Simulation summary

At the DFT (PBE) level, TiTaSi$_{2}$ (Pmm2) (on the lattice of TiMoSi2) shows a density of states within about 0.2 eV of the Fermi energy of 0.532 states/eV per atom and a ⟨v$_{F}$⟩ of 4.867 10⁵ m/s.

According to DFT (PBE), Hf$_{3}$V$_{3}$C$_{4}$ (P3m1) has a density of states within about 0.2 eV of the Fermi energy of 0.466 states/eV per atom.